DFT-LDA gives an As(Se) center (site 1 of 2) in Pb3SSe2 (#2) (site fraction 1/8) (remark: doubtful: it includes the strain energy of another functional's geometry) an energy of substitution of 1.29 eV.

AM05 gives a Cd(Al) center (3-fold site) in π-phase Mg3FeAl9Si5 (site fraction 1/18) (remark: doubtful: it includes the strain energy of another functional's geometry) an energy of substitution of 0.91 eV.

rev-vdW-DF2 gives a Cd(Al) center (site 2 of 3) in La2PtCu3Al4 (#115) (site fraction 1/16) (remark: doubtful: it includes the strain energy of another functional's geometry) an energy of substitution of 0.74 eV.

DFT (PBEsol) predicts that Zr substituting for La in La2IrIn8 (Cmmm) (1 in 6) has an energy of substitution of 1.22 eV.

r2SCAN meta-GGA predicts that Cd substituting for In in InSnBr3 (R3c) (1 in 6) (remark: doubtful: it includes the strain energy of another functional's geometry) has an energy of substitution of 1.42 eV.

WC gives Al substituting for O in tetragonal BaO2 (I4/mmm) (1 in 32) (remark: doubtful: it includes the strain energy of another functional's geometry) an energy of substitution of 4.19 eV.

r2SCAN-L gives an Ir(Al) center in PdAl (#198) (site fraction 1/16) (remark: doubtful: it includes the strain energy of another functional's geometry) an energy of substitution of 2.47 eV.

vdW-DF-cx predicts that an Al(Mg) center in MgIrP (#62) (site fraction 1/8) (remark: doubtful: it includes the strain energy of another functional's geometry) has an energy of substitution of 0.99 eV.

MACE-MPA-0 (machine-learned potential) predicts that Zr substituting for Hf in Y2HfN3 (P-3m1) (1 in 4) has an energy of substitution of 0.22 eV.

r2SCAN meta-GGA gives an In(Mg) center in MgMoRh2 (#123) (site fraction 1/8) an energy of substitution of -0.27 eV.

r2SCAN meta-GGA gives a Re(Sr) center in cubic strontium titanate (site fraction 1/8) (remark: doubtful: the cell's symmetry or starting geometry may have kept it from a lower structure) an energy of substitution of 10.80 eV.

DFT-LDA predicts that an Au(Ag) center in AgInGa2 (#123) (site fraction 1/8) (remark: doubtful: it includes the strain energy of another functional's geometry) has an energy of substitution of -0.39 eV.